formula, symmetry, system, functional, remark, result
an adatom of S on the S face on free-standing monolayer MoSSe (Janus 2H), -, -, r2SCAN+rVV10, not checked against measurements, "charge-neutral formation energy, α-S reference 1.04 eV"
amorphous InGaZnO4, -, "O atom (neighbours Ga at 1.87 Å (which has 4 O), Zn at 1.93 Å (4 O), In at 2.08 Å (5 O); 2.76 Å from the defect) at an O vacancy (charge +2; the missing O was bonded to 2 In and 1 Zn; nearest metals Zn at 2.0 Å, In at 2.1 Å, In at 2.3 Å, Zn at 2.7 Å and Zn at 3.1 Å)", HSE06 ΔSCF on r2SCAN geometries, "not checked against measurements; a learned potential made the glass; without the cell's charged background, about 0.2 eV higher per unit of positive charge", "O 1s chemical shift in binding energy, referenced to the average of all O sites in the defect-free film 0.40 eV"
"hydroxylated monoclinic HfO2(-111) surface (2.3 terminal OH/nm², 2.3 bridging OH/nm²)", -, "surface Hf atom (bonded to 6 O, and to Xe of the adsorbate; 1.9 Å below the adsorbate-free surface's top heavy atom) beside reacted XeF2 (split into Xe (on Hf) and 2 × F (on Hf)), surface coverage 0.76 nm⁻²", HSE06 ΔSCF on r2SCAN+rVV10 geometries, "its lab check passed, but had no case like this; its calibration, in a metal, may not carry over; other products may be lower; less sure for a transition metal in a compound", hafnium 4f7/2 ionisation energy referred to the adsorbate-free surface's vacuum level after calibration against a single measured line 21.37 eV
single Mo adatom on one pseudomorphic layer of Ir grown on Cu(111), -, -, RPBE, not checked against measurements; the added element's arrangement is assumed, hopping diffusion barrier E_hop along the lowest-barrier direction 0.512 eV
BaGe3, P63/mmc, r2SCAN structure, LAK + Boltzmann transport with a constant mean free path, the same calculation in r2SCAN missed its lab check; so anisotropic that a polycrystal's value can lie far from the mean, initial slope dρ_H/dB of the ordinary Hall resistivity for B ∥ a at 295 K (negative if electron-like) -2.13 ×10⁻¹⁰ m³/C; low-field ordinary Hall coefficient R_H at 295 K for B ∥ c -27.0 ×10⁻¹⁰ m³/C; directionally averaged low-field Hall coefficient R_0 at T = 295 K -10.4 ×10⁻¹⁰ m³/C
gas-phase silylation Ti(N(CH3)2)2Cl2 + SiH4 → Ti(N(CH3)2)(SiH3)Cl2 + HN(CH3)2, -, -, transition-state theory with Eckart tunneling on PW6B95-D3(BJ)//ωB97X-D3(BJ), not checked against measurements, log₁₀ of the second-order rate constant (cm³ molecule⁻¹ s⁻¹) in the infinite-pressure limit at 100 °C -33.0; log₁₀ of the second-order rate constant (cm³ molecule⁻¹ s⁻¹) in the infinite-pressure limit at 200 °C -29.0; log₁₀ of the second-order rate constant (cm³ molecule⁻¹ s⁻¹) in the infinite-pressure limit at 300 °C -26.3; log₁₀ of the second-order rate constant (cm³ molecule⁻¹ s⁻¹) in the infinite-pressure limit at 400 °C -24.3
reaction between RuCl2(CO)3 and SiI3 adsorbates giving surface-bound RuCl(CO)3 and SiClI3 on the (110) face of CsCl-type RuSi terminated by both ruthenium and silicon, -, -, harmonic transition-state theory on RPBE//rev-vdW-DF2, further bonds break past the saddle, "log10 of the site-normalized forward rate constant in s⁻¹ at unit coverages, 200 °C 4.3; log10 of the site-normalized forward rate constant in s⁻¹ at unit coverages, 300 °C 5.8; log10 of the site-normalized forward rate constant in s⁻¹ at unit coverages, 400 °C 6.8; common logarithm of the rate constant of the back reaction in s⁻¹ per site, at 300 °C and unit coverages 12.0"
interstitial H in the HfO2/Si(001) interface region, -, "0.3 Å into the Si from interface 1, the upper (001) face of Si against HfO2, bonded to 1 O at charge +1, bonded to 2 Hf at charge -1", HSE06 hybrid DFT, one site in one model; its depth differs with its charge, "net magnetic moment (spin only) in charge state -1 0.00 μ_B; minimum bond length at the H atom (H–Hf bond), charge state -1 2.018 angstrom; atomic charge of H in the intrinsic atomic orbital basis, charge state -1 -0.33 e"
a-In–Ga–Zn–O with cation ratio In:Ga:Zn = 5:1:3, -, "In atom (neighbours O at 2.04, 2.11, 2.18 and 2.28 Å; H at 1.84 Å; nearest metal Zn at 3.28 Å; 1.84 Å from the defect) at an O vacancy holding one H (charge +1; as H on metal; the missing O was bonded to 2 In, 1 Ga and 1 Zn; nearest metals In at 2.0 Å, In at 2.2 Å, Zn at 2.5 Å, Ga at 2.8 Å and Zn at 3.6 Å)", HSE06 on r2SCAN geometries, "such values missed their lab check, which had only other elements; a learned potential made the glass; the structure isn't a minimum in HSE06", ¹¹⁵In C_Q -216 MHz; EFG asymmetry parameter η 0.50
gaseous V(OMe)3⁻, -, "quartet, anion of: trimethoxovanadium", ωB97X-D3(BJ), -, vibrational zero-point energy 3.289 eV
"GaCl3/C54-TiSi2(001), clean surface", -, "adsorbed without dissociation, 0.64/nm²", r2SCAN+rVV10, "the thin slab distorts; the surface is metastable, as it has a lower form; at best metastable, as a reacted form is lower in r2SCAN+rVV10", "adsorbate net charge from Bader analysis -0.91 e; adsorbate-induced work-function shift, Δφ 0.73 eV"
the aqueous cleavage of the Si-Si bond of SiH(SiH3)2-SiH3 (a cluster model of silicon) by HF, -, "3 further explicit waters, etchant at 1 mol/L, direct path with no adduct", ωB97M-V/SMD//B3LYP-D4, this method missed its lab check, "E_el(reactant complex) − E_el(separated reactants) -18.6 kJ mol⁻¹; electronic energy of the transition state relative to the separated reactants (Si-F forms, Si-Si breaks and 3 H transfers) 80.9 kJ/mol; E_elec(PC) rel. to isolated reactants -80.4 kJ mol⁻¹"
AlCl adsorbed on Mo(321), -, -, RPBE//rev-vdW-DF2, the same calculation in rev-vdW-DF2 missed its lab check, energy of adsorption (negative = exothermic) -3.00 eV; formation energy w.r.t. Al(s) + HCl(g) + H2(g) -2.66 eV
amorphous In-Ga-Zn oxide (In:Ga:Zn = 3:1:2), -, "O atom (of a hydroxyl; neighbours Zn at 2.00 Å (which has 4 O), In at 2.21 Å (5 O), In at 2.27 Å (6 O); H at 0.971 Å; 0.97 Å from the defect) at interstitial H (charge +1; as a hydroxyl; nearest metals Zn at 2.2 Å, Ga at 2.5 Å, In at 2.6 Å, In at 2.9 Å and In at 2.9 Å)", LAK on r2SCAN geometries, such values missed their lab check; a learned potential made the glass, nuclear quadrupole coupling constant C_Q of ¹⁷O -6.86 MHz; EFG asymmetry parameter η 0.09
Ni-doped tetragonal (P42/nmc) HfO2 with Ni on 9.38% of cation sites and compensating vacancies on 4.69% of O sites, -, "cell and ions relaxed to zero stress, single Hf29Ni3O61 SQS cell", r2SCAN+rVV10, "the tetragonal cell is distorted, and is tetragonal only on average", "mean Ni charge state from Bader partitioning, positive for electron loss 1.32 e; mean Hf charge state from Bader partitioning, positive for electron loss 2.72 e; mean O charge state from Bader partitioning, positive for electron loss -1.36 e"
diamond cubic Si, "Fd-3m, no. 227", "gold–carbon defect pair (AuSi–CSi), charge -1, spin 1, about C3v symmetry, nucleus: Si with 4 Si at 2.35 to 2.37 Å, 3.82 Å from the atom with the most spin, mean of 6 alike", DD-PBE0 on HSE06 geometries, the isotropic part lacks core polarization, isotropic hyperfine constant a(²⁹Si) -11.0 MHz; axial component b of the ²⁹Si hyperfine tensor (A∥ = a + 2b) -1.88 MHz
"freestanding (011)-oriented Hf0.5Zr0.5O2 thin film 8 cation layers thick, cut from the ferroelectric orthorhombic Pca2_1 phase", -, "polar c axis, alternating Hf and Zr planes, 1×2 supercell, 1 F⁻ adsorbed on the positive surface and 1 O replaced by F on the negative surface per 75 Å² cell", PBEsol on r2SCAN+rVV10 geometries, not checked against measurements, parent bulk phase energy with the monoclinic (P21/c) bulk set to zero 55.2 meV per cation; vacuum level offset ΔE_vac (positive polar face minus negative polar face) -0.20 eV
amorphous In-Ga-O with In:Ga = 1:1, -, "O atom (neighbours Ga at 1.83 Å (which has 4 O), Ga at 1.87 Å (4 O), In at 2.09 Å (5 O)), no defects, quench #3, broadening = 1 eV, energy calibrated to expt. ZnO peak", LAK with a full core hole on r2SCAN geometries, not checked against measurements; a learned potential made the glass, maximum cross-section σ_max of the 1st of 3 O K-edge absorption peaks 1.14 Mb; maximum cross-section σ_max of O K-edge absorption peak 2 of 3 1.29 Mb; absolute height of the 3rd of 3 oxygen K-edge absorption peaks 0.34 Mb
wurtzite AlN, "P63mc, no. 186", "aluminum-site arsenic (AsAl), orientationally averaged, 1×10²⁰ cm⁻³ defects in the -2 charge state, As displaced from the lattice site on relaxation, without phonon–carrier scattering", r2SCAN + T-matrix and Boltzmann transport, this method missed its lab check on dopants that give free carriers; the defect's scattering is probably a little low, phonon thermal conductivity k_ph at 300 K for a Casimir length of 20 nm 23.9 W/m·K; phonon thermal conductivity k_ph at 300 K for a Casimir length of 100 nm 41.6 W/m·K; phonon thermal conductivity k_ph at 300 K for a Casimir length of 1000 nm 58.0 W/m·K
an O vacancy in amorphous In-Ga oxide (In:Ga = 2:1), -, "mean over sites, Fermi level at the conduction band minimum, against ½O2", DD-PBE0, "a learned potential made the glass; not checked against measurements; some of its traps are shallow in r2SCAN, and may ionise in a larger cell", charged-state formation energy (q = 0) 3.54 eV
CH2OH* fragmentation step giving CH2* + OH* on an Ni(111) slab, -, -, harmonic transition-state theory on r2SCAN+rVV10//rev-vdW-DF2, the same calculation in rev-vdW-DF2 missed its lab check on barriers, "log10 k_f(200 °C) in s⁻¹ 6.5; log10 k_f(300 °C) in s⁻¹ 7.6; log10 k_f(400 °C) in s⁻¹ 8.5; common logarithm of the rate constant of the back reaction in s⁻¹ per site, at 300 °C and unit coverages -1.5"
antiparallel bilayer of boron phosphide on WS2 in AbA Ba stacking, -, "atomic planes listed from the bottom, A/B/C for anions, layers strained to share one in-plane unit cell", rev-vdW-DF2 in Quantum ESPRESSO on VASP's geometries, not checked against measurements, electrostatic potential offset between vacuum plateaus (top minus bottom) 99.6 mV
6-atom Cu cluster on α-SiO2(101) (cristobalite) with a surface F density of 4.9 nm⁻², -, "lowest-lying isomer found, unreacted with the support", DFT (PBEsol), the same calculation in r2SCAN+rVV10 missed its lab check, energy gain per atom on clustering of isolated adatoms (positive if clustering is favorable) 2.11 eV; energy per atom above the bulk-metal reference 1.88 eV; average energy per atom needed to remove all atoms of the cluster from the surface to vacuum as free atoms 2.19 eV; splitting energy into 4-atom + 2-atom adsorbed clusters 2.75 eV; splitting energy into 3-atom + 3-atom adsorbed clusters 3.86 eV
Ga vacancy with 3 added H near the amorphous Al2O3/amorphous InGa3Zn2O8 interface, -, 2.2 Å from interface 1 on the amorphous InGa3Zn2O8 side, HISS, one site in one model; includes a wider rearrangement of the stack; the same calculation in HSE06 missed its lab check, "E(+3/+2) − E_V, with E_V of amorphous InGa3Zn2O8 1.42 eV; E(+2/0) − E_V, with E_V of amorphous InGa3Zn2O8 1.80 eV"
(01-12) surface of InF3, -, "reaction In* + 3 F* + CO(g) → In vacancy + InF3(CO)(g) at a top In atom (originally bonded to 6 F), A = 1.17 nm² per surface cell", r2SCAN+rVV10, not checked against measurements, total reaction energy per atom removed 4.52 eV
non-crystalline SiBCN with 8 atom % H (represented by Si28B24N54C8H10), -, "reaction B-N + H2 → B-H + H-N of one molecule with one B-N bond, at one 1.44 Å bond picked for a low product, with the attacked B bonded to 2 N and 1 C, and the leaving N to 1 H and 2 B at angles of 104° and 114° to the bond", PBE0-D3(BJ) on r2SCAN+rVV10 geometries, the same calculation in r2SCAN+rVV10 missed its lab check on reaction energies; the glass is a bond-switching model; this glass's gap and easiest reactions may be those of defects, "net reaction energy E_rxn (reference: molecule in vacuum and empty glass matrix, negative values favorable) -1.62 eV"
a-In–Ga–Zn–O with cation ratio In:Ga:Zn = 2:3:1, -, "Zn atom (neighbours O at 1.93, 2.12 and 2.18 Å; H at 1.56 Å; nearest metal Ga at 3.01 Å; 1.56 Å from the defect) at interstitial H (charge -1; as H on metal; nearest metals Zn at 1.6 Å, Ga at 2.6 Å, Ga at 2.7 Å, Ga at 3.1 Å and Ga at 3.1 Å)", LAK ΔSCF on r2SCAN geometries, "not checked against measurements; a learned potential made the glass; usually not the lowest form at this charge; without the cell's charged background, about 0.2 eV higher per unit of positive charge", "Zn 2p chemical shift in binding energy, referenced to the average of all Zn sites in the defect-free film 0.20 eV"
gaseous RuCl4, -, -, ωB97M-V//PBE0-D3(BJ), a ground state's spin is unsure, spin multiplicity of the ground state 1
amorphous In-Ga-Zn oxide (In:Ga:Zn = 4:1:1), -, "O atom (bonded to 1 In and 2 Ga at 1.88 to 2.14 Å), defect-free, quenched sample 4", r2SCAN with semicore states, such values missed their lab check; a learned potential made the glass, nuclear quadrupole coupling constant C_Q of ¹⁷O 4.28 MHz
BN, F-43m, "Cu on B's site, charge -2, no free-carrier scattering, 1e20 defects/cm³", PBEsol (partly with r2SCAN force constants) + T-matrix and Boltzmann transport, "the same calculation in r2SCAN missed its lab check on dopants that give free carriers; from a small supercell, whose images affect the defect strongly", lattice thermal conductivity κ_L at 300 K in the mass-only approximation for defect scattering 376 W/m·K
H/Ge(100)-(2×1) with H-Ge-Ge-H dimers, -, "etch step (*Ge)2(*GeH)GeH + NH3(g) → (*Ge)2GeH(NH2) + *GeH2 (NH3 breaking the Ge-Ge dimer bond), 1.28 nm² slab model", HSE06-D3(BJ)//r2SCAN+rVV10, not checked against measurements, ΔE_ads prior to reaction (< 0 when bound) -0.21 eV; energy change on forming the product from the separated reactants 0.34 eV; energy of reaction from isolated reactants to product at the most favorable site sampled 0.30 eV
polar orthorhombic (Pca21) Hf0.5Zr0.5O2 with Sm on 6.25% of the cation sites and compensating vacancies on 1.56% of the O sites, -, "cell and ions relaxed to zero stress, single Hf15Zr15Sm2O63 SQS cell, single-domain state, 1 along the long axis, 3 along P measured from the fluorite phase", DFT-LDA, not checked against measurements, elastic stiffness constant C11 390 GPa; elastic stiffness constant C22 381 GPa; elastic stiffness constant C33 368 GPa; elastic stiffness constant C23 130 GPa; elastic stiffness constant C13 130 GPa; elastic stiffness constant C12 162 GPa